Computed values

quartz (silicon(IV) oxide) (P3_221), pair made of tin substituting for silicon and tin substituting for silicon, charge -1, spin 1/2, about C1 symmetry, nucleus: O with 1 Si at 1.59 Å and 1 Sn at 1.95 Å, 3.04 Å from the atom with the most spin | PBEsol on HSE06 geometries (remark: a lower, rearranged state exists) | ¹⁷O Fermi contact term -22.5 MHz | electron–nuclear dipolar coupling constant T for ¹⁷O (A∥ = A_iso + 2T) -2.27 MHz | oxygen-17 quadrupole coupling constant (QCC) -4.78 MHz | local spin population from Voronoi analysis 0.016 electrons
gaseous TaF5(thf), name: pentafluoro(tetrahydrofuran)tantalum | G0W0@ωB97X-D3(BJ)//ωB97X-D3(BJ) (remark: not checked against measurements) | ionisation energy of occupied level 1, counted from the highest, degenerate levels grouped 11.8 eV | ionisation energy of occupied level 2, counted from the highest, degenerate levels grouped 13.3 eV | ionisation energy of occupied level 3, counted from the highest, degenerate levels grouped 13.5 eV | ionisation energy of occupied level 4, counted from the highest, degenerate levels grouped 13.7 eV | ionisation energy of occupied level 5, counted from the highest, degenerate levels grouped 13.8 eV | ionisation energy of occupied level 6, counted from the highest, degenerate levels grouped 14.1 eV
substitutional Nb on the Ni site 0.7 Å below the Ni-terminated δ-Ni2Si(100) surface, cell edges b₀ < a₀ < c₀ | RPBE on rescaled rev-vdW-DF2 geometries (remark: the same calculation in rev-vdW-DF2 missed its lab check on pure metals; the clean slab may be magnetic; a host atom moved far off its site) | substitution energy of Nb for Ni relative to solid Nb and ferromagnetic bulk Ni 1.33 eV
a-InGaZnO (In:Ga:Zn = 3:2:1), O atom (bonded to 2 Ga and 1 Zn; 3.32 Å from the defect) at interstitial H (charge +1; as a hydroxyl; nearest metals Ga at 2.4 Å, Ga at 2.6 Å, Ga at 2.6 Å, In at 2.6 Å and In at 2.9 Å) | LAK on r²SCAN geometries (remark: such values missed their lab check; a learned potential made the glass; the sign means little, as η is near 1) | ¹⁷O quadrupole coupling C_Q (eQV_zz/h) -4.54 MHz
reaction Al(Me-amd)(C2H5)* → Al(C2H5)* + Me-amd* on Al/Cu-terminated θ-CuAl2(101), Me-amd: N,N'-dimethylacetamidinate | harmonic transition-state theory on r²SCAN+rVV10//rev-vdW-DF2 (remark: the same calculation in rev-vdW-DF2 missed its lab check on barriers; DFT didn't follow the whole path) | log10 of the forward rate constant in s⁻¹ at 200 °C 4.5 | log10 of the forward rate constant in s⁻¹ at 300 °C 5.9 | log10 of the forward rate constant in s⁻¹ at 400 °C 6.9 | log10 of the site-normalized backward rate constant in s⁻¹ at unit coverages, 300 °C 9.3
near-interface V_Ga at the Al2O3/In0.5Ga0.5As(001) interface, As-terminated, 2.4 Å from interface 1 toward the In0.5Ga0.5As bulk, top As-terminated (001) In0.5Ga0.5As/Al2O3 boundary, bonds to 4 As | TASK (remark: one site in one model; includes a wider rearrangement of the stack; the carrier is trapped on other atoms nearby; not converged with the cell's size; a lower state of another sort isn't counted; the same calculation in HSE06 missed its lab check) | effective U for charge state -1 1.45 eV
zinc-blende GaAs (F-43m), Ag on Ga's site, net spin 1 μB at charge -1 and 0 μB at charge -2 | DFT-HSE06 | (-/2-) level relative to the valence band maximum 0.58 eV | (-/2-) level's depth below the conduction band minimum 0.77 eV [experimental value: GaAs (F-43m): defect level above the valence band 0.238 eV (for Ag, acceptor, second of two levels)]
Ge vacancy near the interface of a pseudomorphic Ge layer grown on Si(001), 0.7 Å into the Ge from interface 1, at a site bonded to 2 Ge + 2 Si | DFT-r2SCAN (remark: one site in one model; one charge is only metastable; the same calculation in HSE06 missed its lab check) | Et − Ev (0/-1), Ge -0.19 eV
pristine Mo(110) after an uptake of 7.2 Br atoms nm⁻², recoil ejection of Br from the surface, outermost Br atom with 3 Br-Mo bonds to the surface, 3.983 eV recoil along the outward surface normal, 0.84 nm² cell, 0 K, single trajectory | r²SCAN molecular dynamics (remark: the fragment may still share charge with the slab where its flight was stopped) | restoring force F acting on the recoiling Br atom at 17.1 fs 1.68 eV/Å | restoring force F acting on the recoiling Br atom at 37.1 fs 1.50 eV/Å | restoring force F acting on the recoiling Br atom at 60.4 fs 1.16 eV/Å | restoring force F acting on the recoiling Br atom at 82.91 fs 0.87 eV/Å | restoring force F acting on the recoiling Br atom at 114.22 fs 0.57 eV/Å | restoring force F acting on the recoiling Br atom at 149.69 fs 0.35 eV/Å
non-crystalline In-Ga oxide of metal composition In:Ga = 1:2, O atom (bonded to 2 In and 1 Ga; 3.72 Å from the defect) at an O vacancy (charge 0; the missing O was bonded to 1 In and 2 Ga; nearest metals In at 1.7 Å, Ga at 1.8 Å, Ga at 2.8 Å, Ga at 3.1 Å and In at 3.3 Å) | DFT-r2SCAN (remark: such values missed their lab check; a learned potential made the glass; includes a lasting rearrangement of the glass) | ¹⁷O quadrupole coupling C_Q (eQV_zz/h) 5.86 MHz | quadrupolar asymmetry parameter ηQ 0.28
non-crystalline Ga-Zn oxide of metal composition Ga:Zn = 1:1, Zn atom (bonded to 4 O; 2.42 Å from the defect) at interstitial H (charge +1; as a hydroxyl; nearest metals Zn at 2.2 Å, Ga at 2.3 Å, Zn at 2.4 Å, Zn at 2.6 Å and Ga at 2.6 Å) | LAK on r²SCAN geometries (remark: such values missed their lab check; a learned potential made the glass) | C_Q(⁶⁷Zn) 17.9 MHz
hexagonal 2H-MoTe2 (P63/mmc) with Mo sites 4.17% occupied by Tc (5.4×10²⁰ dopants/cm³), bulk vdW solid, neutral dopant array, undoped-host lattice parameters from r2SCAN+rVV10, site point group mm2, SOC off | TASK on r²SCAN+rVV10 geometries (remark: not checked against measurements; another form is close in energy, and other methods may prefer it; other states lie between the host-like edges) | computed gap between occupied and unoccupied bands of the doped supercell at the sampled k-points 0.389 eV
decomposition of adsorbed Rh(CH2CHCH2)3 to adsorbed Rh(CH2CHCH2)2 and CH2CHCH2 over the rhodium (111) surface with 1.9 preadsorbed CH2CHCH2 per square nanometer, A = 1.57 nm² | harmonic transition-state theory on rev-vdW-DF2 (remark: this method missed its lab check on clean surfaces' barriers; the barrier may be far too high, as the path may not begin at the reactant's lowest pose; any barrier to entering the layer is left out; DFT didn't follow the whole path; may be too fast, as any rise to the separated fragments isn't counted) | base-10 logarithm of the reaction probability per incident gas molecule at 300 °C, if not blocked by the layer 0.0
IrSi (iridium monosilicide) (Pnma), cadmium substituting for iridium | RPBE on r²SCAN geometries (remark: not checked against measurements) | solution energy of Cd relative to bulk Cd and bulk Ir 1.80 eV
six-coordinate site of α-AlF3(01-12), reaction Al* + 3 F* + 3 C2H6(g) → Al vacancy + Al(C2H5)3(g) + 3 HF(g) at a top Al atom (originally bonded to 6 F), cell area 1.92 nm² | HSE06-D3(BJ)//r²SCAN+rVV10 (remark: r2SCAN+rVV10 missed its lab check on which materials etch) | total reaction energy per atom removed 11.17 eV
single nickel adatom on the fluorine-terminated (111) surface of silicon (one fluorine atom per top-layer atom) | DFT-PBEsol (remark: the same calculation in r2SCAN+rVV10 missed its lab check on barriers; it lies within the top layers, so is no ordinary adatom; the saddle lies beneath the surface; an idealized termination) | lowest-barrier direction's hop activation energy 0.146 eV
hydroxylated (-111) facet of m-HfO2 bearing 2.3 terminal and 2.3 bridging OH groups plus 2.3 adsorbed H2O per nm², F atom (bonded to C; one of 6 alike) of intact adsorbed hexafluoroacetylacetone (enol), adsorbate coverage of 0.76 per nm² | r²SCAN ΔSCF on r²SCAN+rVV10 geometries (remark: not checked against measurements; at best metastable, as a reacted form is lower; a bond of the surface opens) | core-level F 1s binding-energy shift relative to F bonded to C in gaseous Hhfac, a mean over 6 such atoms -1.80 eV | initial-state part of the F 1s shift (relative to F bonded to C in gaseous Hhfac, a mean over 6 such atoms) -0.70 eV | final-state (screening) part of the F 1s shift (relative to F bonded to C in gaseous Hhfac, a mean over 6 such atoms) -1.10 eV
non-crystalline In-Zn oxide of metal composition In:Zn = 1:2, Zn atom (bonded to 4 O at 1.93 to 2.10 Å), pristine structure from quench run 6 | LAK on r²SCAN geometries (remark: such values missed their lab check; a learned potential made the glass; the sign means little, as η is near 1) | C_Q(⁶⁷Zn) 16.9 MHz
rutile SnO2 (P42/mnm), Zn on Sn's site next to a vacancy of O, charge +1, spin 1/2, about Cs symmetry, nucleus: Sn with 6 O at 2.02 to 2.15 Å, 2.15 Å from the atom with the most spin | r²SCAN on HSE06 geometries (remark: the isotropic part lacks core polarization) | Fermi contact term of the ¹¹⁹Sn hyperfine interaction 154 MHz | ¹¹⁹Sn dipolar hyperfine coupling T (A∥ = a_iso + 2T) 5.43 MHz
Pt_5 on bare wz-ZnO(10-10), most stable cluster geometry obtained, surface reaction not included | DFT-PBEsol (remark: the same calculation in r2SCAN+rVV10 missed its lab check; the intact adatom is only metastable) | energy gain per atom on clustering of isolated adatoms (positive if clustering is favourable) 1.54 eV
ZrCl4 on an otherwise clean Ag(111) surface, molecular adsorption, coverage 0.87 nm⁻² | vdW-DF2 (remark: the same calculation in r2SCAN+rVV10 missed its lab check) | E_ads (negative for stable adsorption) -0.39 eV
SiCl3N(C(CH3)(NCH(CH3)2))(CH(CH3)2) adsorbed on Ni/Si-terminated NiSi(010) (axes b < a < c) | RPBE//rev-vdW-DF2 (remark: the same calculation in rev-vdW-DF2 missed its lab check; a lower, chelated state may have been missed; may include a sideways shift of the top layer, which this method favours) | formation energy with gas-phase CH4, NH3, SiH4, HCl and H2 molecules as reference 6.79 eV
zircon-type hafnium(IV) silicate, pair made of an oxygen vacancy defect and phosphorus substituting for silicon, defect charge of -1 | DFT-r2SCAN (remark: such values missed their lab check) | initial-state O 1s core-level binding-energy shift relative to the perfect crystal, averaged over 2 atoms 1.9 Å from the defect center -0.04 eV | O 1s EB(defective) − EB(pristine) in the initial-state picture for an atom 2.2 Å from the defect centre -1.86 eV | Si 2p EB(defective) − EB(pristine) in the initial-state picture for an atom 2.9 Å from the defect centre -0.45 eV | initial-state O 1s core-level binding-energy shift relative to the perfect crystal, averaged over 2 atoms 3.1 Å from the defect center -0.46 eV | initial-state O 1s core-level binding-energy shift relative to the perfect crystal, averaged over 2 atoms 3.2 Å from the defect center -0.30 eV | initial-state ΔEB(O 1s), defective minus perfect crystal, for a single atom 3.3 Å from the defect centre (lower signed value of 2 site types there) -0.52 eV
complex formed between MoO2Br2 and Si(NH2)(OSiH3)3 prior to their gas-phase reaction to MoO(OSi(OSiH3)3)(NH2)Br2, singlet; second reactant: a molecular model of an amino group on oxide; surface modeled: silicon oxynitride | r²SCAN-D4//ωB97X-D3(BJ) (remark: not checked against measurements) | relative enthalpy at 298 K (vs. separated reactants) -64.5 kJ/mol